{"compound": "SnGe4SiN8", "space_group": "I-4", "system": "neutral Si-on-Ge antisite, 28-atom cell, from the pure elements", "method": "DFT (PBEsol)", "E_form [eV]": -2.32}
{"compound": "LaRu2In2B", "space_group": "P4/mmm", "system": "neutral He at an interstitial site (He_i), vs. pure elements, 24 atoms/cell", "method": "r2SCAN meta-GGA", "E_form [eV]": 1.86}
{"compound": "Sc4RhPt2Pd", "space_group": "R-3m", "system": "neutral Sc vacancy (V_Sc) (next to 3 Pd, 4 Pt and 1 Rh), vs. pure elements, 32 atoms/cell", "method": "MACE-MPA-0 (machine-learned potential)", "E_form [eV]": 2.63}
{"compound": "Sc4Ru3In", "space_group": "P4/mmm", "system": "neutral Ru vacancy (V_Ru) (site 2 of 3), vs. pure elements, 32 atoms/cell", "method": "HSE06 hybrid DFT", "remark": "doubtful: it includes the strain energy of another functional's geometry", "E_form [eV]": 1.15}
{"compound": "Ti3Ir2Si3", "space_group": "Cmcm", "system": "neutral Ti vacancy (V_Ti) (10-fold site), vs. pure elements, 48 atoms/cell", "method": "optB88-vdW", "remark": "doubtful: it includes the strain energy of another functional's geometry", "E_form [eV]": 2.98}
{"compound": "Cd5Zn3S6Te2", "space_group": "R3m", "system": "neutral S vacancy (V_S) (site 5 of 6), vs. pure elements, 48 atoms/cell", "method": "optPBE-vdW", "remark": "doubtful: it includes the strain energy of another functional's geometry", "E_form [eV]": 2.05}
{"compound": "Zr2NbAu", "space_group": "P4/mmm", "system": "neutral Nb vacancy (V_Nb), vs. pure elements, 32 atoms/cell", "method": "MACE-MPA-0 (machine-learned potential)", "E_form [eV]": 1.63}
{"compound": "H4CoO2Br2", "space_group": "C2/m", "system": "neutral Kr at an interstitial site (Kr_i), vs. pure elements, 27 atoms/cell", "method": "r2SCAN meta-GGA", "remark": "doubtful: it includes the strain energy of another functional's geometry", "E_form [eV]": 1.68}
{"compound": "MoSn3S4Te4", "space_group": "Cm", "system": "neutral Mo-on-Te antisite defect (Mo_Te) (3-fold site), vs. pure elements, 24 atoms/cell", "method": "AM05", "remark": "doubtful: it includes the strain energy of another functional's geometry", "E_form [eV]": 1.81}
{"compound": "HfZrCr4", "space_group": "F-43m", "system": "neutral Zr-on-Hf antisite defect (Zr_Hf), vs. pure elements, 24 atoms/cell", "method": "HSE06 hybrid DFT", "remark": "doubtful: it includes the strain energy of another functional's geometry", "E_form [eV]": 0.19}
{"compound": "Li2SrSnSe4", "space_group": "I-42m", "system": "neutral Li interstitial, 32-atom cell, from the pure elements", "method": "PET-MAD-S 1.6 (machine-learned potential)", "E_form [eV]": -0.84}
{"compound": "CdHgZnSe3", "space_group": "P3m1", "system": "neutral Hg vacancy (V_Hg) (site 1 of 2), vs. pure elements, 36 atoms/cell", "method": "PET-MAD-S 1.6 (machine-learned potential)", "E_form [eV]": 1.97}
{"compound": "K2ThF6", "space_group": "P-62m", "system": "neutral F vacancy (10-fold site), 27-atom cell, from the pure elements", "method": "SevenNet-l3i5 (machine-learned potential)", "E_form [eV]": 4.90}
{"compound": "CoAl2", "space_group": "P4/mmm", "system": "neutral Al-on-Co antisite defect (Al_Co), 24-atom supercell, Al-rich conditions", "method": "HSE06 hybrid DFT", "remark": "doubtful: it includes the strain energy of another functional's geometry", "E_form [eV]": 1.30}
{"compound": "La2Pt4InSi3", "space_group": "P-4m2", "system": "neutral Si vacancy (V_Si) (4-fold site), vs. pure elements, 30 atoms/cell", "method": "MACE-MPA-0 (machine-learned potential)", "E_form [eV]": 1.18}
{"compound": "BaSi6", "space_group": "Cmcm", "system": "neutral Si vacancy (V_Si) (site 2 of 3), 28-atom supercell, Si-rich conditions", "method": "PET-OMat-S (machine-learned potential)", "E_form [eV]": 0.98}
{"compound": "Ti2VCN2", "space_group": "I4/mmm", "system": "neutral N-on-C antisite defect (N_C), vs. pure elements, 30 atoms/cell", "method": "r2SCAN meta-GGA", "E_form [eV]": -1.38}
{"compound": "In3Ga2P5", "space_group": "C2", "system": "neutral Ga-on-P antisite defect (Ga_P) (site 3 of 3), vs. pure elements, 30 atoms/cell", "method": "r2SCAN meta-GGA", "E_form [eV]": 2.70}
{"compound": "2H-AgNiO2", "space_group": "P6_3/mmc", "system": "neutral O vacancy (V_O), vs. pure elements, 32 atoms/cell", "method": "DFT (PBEsol)", "remark": "doubtful: the cell isn't fully relaxed", "E_form [eV]": 1.99}
{"compound": "Pb10S9Se", "space_group": "C2/m", "system": "neutral S vacancy (V_S) (site 1 of 5), vs. pure elements, 40 atoms/cell", "method": "BEEF-vdW", "remark": "doubtful: it includes the strain energy of another functional's geometry", "E_form [eV]": 2.06}
{"compound": "TaRhNi4", "space_group": "F-43m", "system": "neutral Ni vacancy (V_Ni), vs. pure elements, 24 atoms/cell", "method": "BLYP", "remark": "doubtful: it includes the strain energy of another functional's geometry", "E_form [eV]": 0.37}
{"compound": "Mg3In2SnO8", "space_group": "Cm", "system": "neutral O vacancy (V_O) (site 5 of 8), vs. pure elements, 28 atoms/cell", "method": "HSE06 hybrid DFT", "remark": "doubtful: it includes the strain energy of another functional's geometry", "E_form [eV]": 4.52}
{"compound": "Nb6WIr", "space_group": "Amm2", "system": "neutral W-on-Ir antisite, 32-atom cell, from the pure elements", "method": "PET-MAD-S 1.6 (machine-learned potential)", "E_form [eV]": 1.28}
{"compound": "InGa3As4", "space_group": "P3m1", "system": "neutral In-on-As antisite defect (In_As) (site 2 of 4), vs. pure elements, 32 atoms/cell", "method": "PET-MAD-S 1.6 (machine-learned potential)", "E_form [eV]": 2.28}
{"compound": "RbGaP", "space_group": "C2/m", "system": "neutral Ga vacancy (V_Ga), vs. pure elements, 36 atoms/cell", "method": "r2SCAN meta-GGA", "E_form [eV]": 2.51}
{"compound": "In5As2Sb3", "space_group": "Cm", "system": "neutral In-on-Sb antisite defect (In_Sb) (site 1 of 2), vs. pure elements, 30 atoms/cell", "method": "r2SCAN+D3(BJ)-ATM", "E_form [eV]": 1.66}
{"compound": "Ti4FeZn", "space_group": "P4/mmm", "system": "neutral Ti vacancy (V_Ti) (13-fold site), vs. pure elements, 24 atoms/cell", "method": "MACE-MPA-0 (machine-learned potential)", "E_form [eV]": 3.11}
{"compound": "Ta5AlSi2", "space_group": "I4/mcm", "system": "neutral Ta vacancy (V_Ta) (11-fold site), vs. pure elements, 32 atoms/cell", "method": "HSE06 hybrid DFT", "remark": "doubtful: it includes the strain energy of another functional's geometry", "E_form [eV]": 4.38}
{"compound": "V2Ni9Ge", "space_group": "P4/mmm", "system": "neutral V vacancy, 48-atom cell, from the pure elements", "method": "DFT (PBEsol)", "E_form [eV]": 1.10}
{"compound": "Co7Ge2Si2", "space_group": "P-6m2", "system": "neutral Co-on-Si antisite defect (Co_Si), vs. pure elements, 33 atoms/cell", "method": "r2SCAN meta-GGA", "E_form [eV]": 1.29}
{"compound": "In3AlSb4", "space_group": "P3m1", "system": "neutral Sb-on-In antisite (site 1 of 3), 32-atom cell, from the pure elements", "method": "MS1", "remark": "doubtful: it includes the strain energy of another functional's geometry", "E_form [eV]": 1.36}
{"compound": "NbV2Mo", "space_group": "P4/mmm", "system": "neutral Nb-on-Mo antisite defect (Nb_Mo), vs. pure elements, 32 atoms/cell", "method": "r2SCAN meta-GGA", "E_form [eV]": 0.45}